Simulation summary

an In dangling bond (backed by two As and one O) with added OH near the interface of Al2O3 on In-terminated InAs(001), 0.5 Å into the InAs from interface 2, the lower cation-terminated (001) face of InAs against Al2O3; HSE06 (remark: one site in one model; the site was built around H, so may be tight; a lower structure may be missing; the passivant also bonds to other atoms; not checked against measurements); E$_{bind}$ (>0 = bound) relative to free OH•, charge 0 before and after 3.98 eV
a Ga vacancy near the interface of pseudomorphic Al0.25Ga0.75N on GaN(0001), 1.0 Å into the Al0.25Ga0.75N from interface 2, the N face, (000-1), of GaN against Al0.25Ga0.75N, at a site bonded to 4 N; HISS (remark: one site in one model; shallow levels aren't counted; the defect moves or rebonds away from this site; a broken-symmetry spin state); stable charge state q at E$_{F}$ = E$_{V}$ (GaN) 4 e; lowest-energy charge state with the Fermi level at the GaN CBM -3 e
Co_3/Si$_{0.5}$Ge$_{0.5}$(100)-(2×1) with each surface dimer atom capped by one H, lowest-energy configuration found, surface reaction allowed; r2SCAN+rVV10 (remark: this method missed its lab check; an atom lies within the surface; it reacts with the surface, and a lower structure may well be missing); energy per atom to break the cluster up completely into isolated adatoms on the surface 0.38 eV
cubic O$_{3}$Sc$_{2}$, nitrogen at an interstitial site; DD-RSH-CAM (remark: a lower state may be missing; this method missed its lab check on levels); luminescence band width at room temperature for capture of a hole by the defect with charge -1 0.89 eV